Simulation summary

Calculations on tetragonal LaTeCl (P4/nmm) (uniaxial strain ∥ [110]: -3.6%) with r2SCAN meta-GGA yield a calculated band gap Eg of 0.91 eV.